Calculated properties

PET-OMat-S (machine-learned potential) predicts that Ti₂WAl₂ intermetallic (C2/m, monoclinic) has a volume of 16.1 Å^3/atom.